r2SCAN+rVV10 run on 3R-MoS2 [#160], Rh replacing Mo finished: Bader charge of the Rh atom in charge state -2 = 0.37 e